[PBEsol] Ba4SbI2Cl3 (Cm, monoclinic) (remark: doubtful: the cell and its end members may not have kept one structure): mixing enthalpy with respect to C2/m Ba4SbI5 and C2/m Ba4SbCl5 = 20.74 meV/atom